DFT results

| Crystal | System | Functional | Remark | Result |
|---|---|---|---|---|
| acid dissociation [NbO(C<sub>2</sub>H<sub>4</sub>NO<sub>2</sub>)(OH)<sub>2</sub>(H<sub>2</sub>O)] ⇌ [NbO(C<sub>2</sub>H<sub>4</sub>NO<sub>2</sub>)(OH)<sub>3</sub>]⁻ + H⁺ in water | ligand, in any protonation state: glycinate | ωB97M-V/SMD//B3LYP-D4 with 12 explicit outer waters | this method missed its lab check; the method's mean absolute error on like measurements is 1.6 log units | acid ionization constant (pK_a) at 25 °C 4.2; ΔG°_rxn(25 °C) 24.2 kJ mol⁻¹ |
| deprotonation of [Fe(C<sub>4</sub>H<sub>5</sub>O<sub>6</sub>)(H<sub>2</sub>O)<sub>4</sub>]²⁺ in water to give [Fe(C<sub>4</sub>H<sub>4</sub>O<sub>6</sub>)(H<sub>2</sub>O)<sub>4</sub>]⁺ and H⁺ | ligand, in any protonation state: L-tartrate | ωB97M-V/SMD//B3LYP-D4 with no outer waters and a literature proton hydration energy | this method missed its lab check; the method's mean absolute error on like measurements is 4.1 log units | acid ionization constant (pK_a) at 25 °C -7.5; ΔG°_rxn(25 °C) -43.0 kJ mol⁻¹ |
| the aqueous equilibrium C6H11N3O2²⁺ ⇌ C6H10N3O2⁺ + H⁺ | ligand, in any protonation state: L-histidinate | ωB97M-V/C-PCM//B3LYP-D4 with no outer waters and a literature proton hydration energy | the same calculation in ωB97M-V/SMD missed its lab check | acid ionization constant (pK_a) at 25 °C -3.1 |
| the aqueous equilibrium [AgCl(H2O)2] ⇌ [AgCl(OH)]⁻ + H2O + H⁺ | - | r2SCAN-D4/SMD//B3LYP-D4 with no outer waters and a literature proton hydration energy | the same calculation in ωB97M-V/SMD missed its lab check; the method's mean absolute error on like measurements is 4.0 log units | acid ionization constant (pK_a) at 25 °C 10.5 |
| C<sub>3</sub>H<sub>6</sub>NO<sub>3</sub>⁻ = C<sub>3</sub>H<sub>5</sub>NO<sub>3</sub>²⁻ + H⁺ in water | ligand, in any protonation state: L-serinate | LC-ωPBE-D3(BJ)/SMD//B3LYP-D4 with no outer waters and a literature proton hydration energy | the same calculation in ωB97M-V/SMD missed its lab check; the method's mean absolute error on like measurements is 3.8 log units | acid ionization constant (pK_a) at 25 °C 26.8 |
| the aqueous equilibrium [Cu(C3H3O4)(H2O)2] ⇌ [Cu(C3H2O4)(H2O)2]⁻ + H⁺ | ligand, in any protonation state: malonate | ωB97M-V/C-PCM//B3LYP-D4 with no outer waters and a literature proton hydration energy | the same calculation in ωB97M-V/SMD missed its lab check | acid ionization constant (pK_a) at 25 °C 10.1 |
| the aqueous equilibrium [Co(C2H3O2)(H2O)5]⁺ ⇌ [Co(C2H3O2)(OH)(H2O)4] + H⁺ | ligand, in any protonation state: acetate | PBE0-D3(BJ)/SMD//B3LYP-D4 with no outer waters and a literature proton hydration energy | the same calculation in ωB97M-V/SMD missed its lab check; the method's mean absolute error on like measurements is 4.1 log units | acid ionization constant (pK_a) at 25 °C 13.2 |
| [NbO(OH)(H2O)4]2+ = [NbO(OH)2(H2O)3]+ + H+ (aqueous) | - | ωB97M-V/C-PCM//B3LYP-D4 with no outer waters and a literature proton hydration energy | the same calculation in ωB97M-V/SMD missed its lab check | acid ionization constant (pK_a) at 25 °C -17.0 |
| conversion of [Zn(C<sub>2</sub>O<sub>4</sub>)(H<sub>2</sub>O)<sub>4</sub>] to [Zn(C<sub>2</sub>O<sub>4</sub>)(OH)(H<sub>2</sub>O)<sub>2</sub>]⁻ in water by H⁺ dissociation coupled with H<sub>2</sub>O elimination | ligand, in any protonation state: oxalate | ωB97M-V/SMD//B3LYP-D4 with 12 explicit outer waters plus a DLPNO-CCSD(T) correction found without them | the same calculation in ωB97M-V/SMD missed its lab check; the method's mean absolute error on like measurements is 1.9 log units | acid ionization constant (pK_a) at 25 °C 8.9 |
| acid dissociation [TaO(OH)<sub>3</sub>(H<sub>2</sub>O)<sub>2</sub>] ⇌ [TaO(OH)<sub>4</sub>(H<sub>2</sub>O)]⁻ + H⁺ in water | - | ωB97M-V/SMD//B3LYP-D4 with 12 explicit outer waters | this method missed its lab check; the method's mean absolute error on like measurements is 1.6 log units | acid ionization constant (pK_a) at 25 °C 7.2; ΔG°_rxn(25 °C) 40.9 kJ mol⁻¹ |
| deprotonation of [Mn(C<sub>2</sub>H<sub>3</sub>N<sub>3</sub>)(H<sub>2</sub>O)<sub>5</sub>]²⁺ in water to give [Mn(C<sub>2</sub>H<sub>2</sub>N<sub>3</sub>)(H<sub>2</sub>O)<sub>5</sub>]⁺ and H⁺ | ligand, in any protonation state: 1,2,4-triazole | PBE0-D3(BJ)/SMD//B3LYP-D4 with 12 explicit outer waters | the same calculation in ωB97M-V/SMD missed its lab check; the method's mean absolute error on like measurements is 2.2 log units | acid ionization constant (pK_a) at 25 °C 7.6 |
| deprotonation of [Pd(NH<sub>3</sub>)<sub>2</sub>(H<sub>2</sub>O)<sub>2</sub>]²⁺ in water to give [Pd(NH<sub>3</sub>)<sub>2</sub>(OH)(H<sub>2</sub>O)]⁺ and H⁺ | - | ωB97M-V/SMD//B3LYP-D4 with 12 explicit outer waters plus a DLPNO-CCSD(T) correction found without them | the same calculation in ωB97M-V/SMD missed its lab check; the method's mean absolute error on like measurements is 1.9 log units | acid ionization constant (pK_a) at 25 °C 2.5 |